DFT results

a-In–Ga–Zn–O with cation ratio In:Ga:Zn = 3:2:1, O atom (bonded to 2 In and 2 Ga; 3.64 Å from the defect) at interstitial H (charge -1; as a hydroxyl; nearest metals Ga at 2.4 Å, In at 2.8 Å, Zn at 2.9 Å, Zn at 3.0 Å and Ga at 3.6 Å)
functional: HSE06 on r2SCAN geometries
remark: such values missed their lab check; a learned potential made the glass; it may ionize in a larger cell; metals trap two of the electrons, and in HSE06 such forms are almost never as stable as charge +1; includes a lasting rearrangement of the glass
C_Q(¹⁷O): 2.22 MHz

amorphous In-Ga oxide (In:Ga = 1:5), O atom (bonded to 1 In and 2 Ga; 3.87 Å from the defect) at interstitial H (charge -1; as H on metal; nearest metals Ga at 1.5 Å, Ga at 2.7 Å, Ga at 2.9 Å, In at 3.2 Å and Ga at 3.3 Å)
functional: r2SCAN meta-GGA
remark: such values missed their lab check; a learned potential made the glass; usually not the lowest form at this charge; includes a lasting rearrangement of the glass
C_Q(¹⁷O): 5.05 MHz
η (EFG): 0.14

amorphous GaZnO_x (Ga/Zn = 2/1), O atom (bonded to 3 Ga; 3.09 Å from the defect) at interstitial H (charge +1; as a hydroxyl; nearest metals Ga at 2.4 Å, Zn at 2.5 Å, Ga at 2.6 Å, Ga at 3.0 Å and Ga at 3.1 Å)
functional: HSE06 on r2SCAN geometries
remark: such values missed their lab check; a learned potential made the glass
C_Q(¹⁷O): 4.24 MHz